Computed values

| compound | space group | system | lab value | theory | remark | result |
|---|---|---|---|---|---|---|
| SrZrPt$_{4}$ | F$\bar{4}$3m | (110) biaxial strain, ε = +1.5% | - | AM05 | - | D(E) averaged from about 0.2 eV below to about 0.2 eV above E$_{F}$ 0.499 states/eV per atom |
| MnPtPdNi | Pmmm | - | - | r2SCAN | - | D(E) averaged from about 0.2 eV below to about 0.2 eV above E$_{F}$ 0.590 states/eV per atom; average Fermi velocity 4.380 10⁵ m/s; spin polarization near E$_{F}$ -36.60 %; largest local spin magnetic moment μ$_{spin}$ 4.000 Bohr magnetons |
| simple cubic Sb | - | - | - | r2SCAN+D3(BJ) | doubtful | D(E) averaged from about 0.2 eV below to about 0.2 eV above E$_{F}$ 0.444 states/eV per atom; average Fermi velocity 16.75 10⁵ m/s |
| ordered Ga$_{0.5}$Al$_{0.5}$Bi | R3m | - | - | PBE | doubtful | D(E) averaged from about 0.2 eV below to about 0.2 eV above E$_{F}$ 0.039 states/eV per atom |
| ε-FeSi-type NiSi | - | - | - | r2SCAN | - | D(E) averaged from about 0.2 eV below to about 0.2 eV above E$_{F}$ 0.309 states/eV per atom |
| RuCu | Cmmm | - | - | PBE | - | D(E) averaged from about 0.2 eV below to about 0.2 eV above E$_{F}$ 1.303 states/eV per atom; average Fermi velocity 3.573 10⁵ m/s |
| CoPt$_{3}$GeSi$_{3}$ | Pm | (010) biaxial strain, ε = +1% | - | vdW-DF-cx | - | D(E) averaged from about 0.2 eV below to about 0.2 eV above E$_{F}$ 0.291 states/eV per atom; energy relative to the unstrained structure 1.868 meV per atom; average in-plane stress (tensile positive) 2.029 GPa |
| Co2Pd | P-3m1 | - | - | r2SCAN | - | D(E) averaged from about 0.2 eV below to about 0.2 eV above E$_{F}$ 0.792 states/eV per atom; average Fermi velocity 3.918 10⁵ m/s; spin polarization near E$_{F}$ -64.70 %; largest local spin magnetic moment μ$_{spin}$ 2.038 Bohr magnetons |
| CdCoO$_{3}$ | P4/mmm | - | - | PBE | - | D(E) averaged from about 0.2 eV below to about 0.2 eV above E$_{F}$ 0.565 states/eV per atom; spin polarization near E$_{F}$ -71.22 %; largest local spin magnetic moment μ$_{spin}$ 1.643 Bohr magnetons |
| MoNi | R$\bar{3}$m | - | - | PBE | - | D(E) averaged from about 0.2 eV below to about 0.2 eV above E$_{F}$ 1.216 states/eV per atom; average Fermi velocity 4.186 10⁵ m/s |
| Sn$_{2}$Hg$_{2}$Se$_{3}$Te | Pmmm | - | - | PBE | - | D(E) averaged from about 0.2 eV below to about 0.2 eV above E$_{F}$ 0.274 states/eV per atom |
| NbWO$_{5}$ | I4mm | at a pressure of 8 GPa | - | TPSS | - | D(E) averaged from about 0.2 eV below to about 0.2 eV above E$_{F}$ 0.257 states/eV per atom |
| CaSrSn2Se6 | P4/mmm | - | - | PBEsol | - | D(E) averaged from about 0.2 eV below to about 0.2 eV above E$_{F}$ 0.456 states/eV per atom; total energy with respect to the Imm2 structure 222.4 meV per atom |
| NbO | Pm$\bar{3}$m | +2% biaxial strain in (001), no Poisson relaxation | - | PBEsol | - | D(E) averaged from about 0.2 eV below to about 0.2 eV above E$_{F}$ 0.394 states/eV per atom; energy relative to the unstrained structure 19.40 meV per atom; average in-plane stress (tensile positive) 11.98 GPa |
| WAs | P63mc | - | - | WC | - | D(E) averaged from about 0.2 eV below to about 0.2 eV above E$_{F}$ 0.995 states/eV per atom |
| L10 AuAg | P4/mmm | +1% biaxial strain in (100), no Poisson relaxation | - | PBEsol | - | D(E) averaged from about 0.2 eV below to about 0.2 eV above E$_{F}$ 0.241 states/eV per atom; average Fermi velocity 11.59 10⁵ m/s; energy relative to the unstrained structure 3.183 meV per atom; average in-plane stress (tensile positive) 3.051 GPa |
| TaNiAl$_{2}$ | I4/mmm | at a pressure of 6 GPa | - | r2SCAN | - | D(E) averaged from about 0.2 eV below to about 0.2 eV above E$_{F}$ 0.715 states/eV per atom; average Fermi velocity 2.950 10⁵ m/s |
| RuPt | P4/mmm | - | - | rSCAN | - | D(E) averaged from about 0.2 eV below to about 0.2 eV above E$_{F}$ 1.322 states/eV per atom; average Fermi velocity 4.923 10⁵ m/s |
| TiOsP | P$\bar{6}$2m | (10$\bar{1}$0) biaxial strain, ε = -3% | - | r2SCAN | doubtful: the average over energy may be far from the value at the Fermi level itself, and can even change the other way | D(E) averaged from about 0.2 eV below to about 0.2 eV above E$_{F}$ 0.657 states/eV per atom |
| CaCu$_{3}$Zn$_{2}$ | Cmmm | (010) biaxial strain, ε = -3% | - | WC | - | D(E) averaged from about 0.2 eV below to about 0.2 eV above E$_{F}$ 0.434 states/eV per atom; energy relative to the unstrained structure 16.30 meV per atom; average in-plane stress (tensile positive) -5.426 GPa |
| VSnSe4 | P3m1 | - | - | LDA | - | D(E) averaged from about 0.2 eV below to about 0.2 eV above E$_{F}$ 0.444 states/eV per atom; spin polarization near E$_{F}$ 65.35 %; largest local spin magnetic moment μ$_{spin}$ 1.180 Bohr magnetons |
| Pt$_{3}$PdGe$_{2}$Si$_{2}$ | Pm | - | - | PW91 | - | D(E) averaged from about 0.2 eV below to about 0.2 eV above E$_{F}$ 0.262 states/eV per atom |
| LaIn$_{2}$Sn | P4/mmm | (110) biaxial strain, ε = +1% | - | PBE | doubtful: the k-mesh, or the interpolation on it, may be too coarse | D(E) averaged from about 0.2 eV below to about 0.2 eV above E$_{F}$ 0.636 states/eV per atom; average Fermi velocity 4.797 10⁵ m/s |
| NiFe | C2/m | - | Fe0.5Ni0.5 (alloy, Fm-3m): ordered moment = 2.6 μB (for Fe, neutron diffraction and magnetometry) | PBE | - | D(E) averaged from about 0.2 eV below to about 0.2 eV above E$_{F}$ 0.913 states/eV per atom; average Fermi velocity 2.703 10⁵ m/s; spin polarization near E$_{F}$ -57.14 %; largest local spin magnetic moment μ$_{spin}$ 2.534 Bohr magnetons |